Crystal	Symmetry	Theory	Formation enthalpy [eV atom⁻¹]
BaPdAlSi2	I4mm, no. 107	SevenNet-l3i5 (machine-learned potential)	-0.54
Ga2CO	R-3m, no. 166	MACE-MPA-0 (machine-learned potential)	-0.37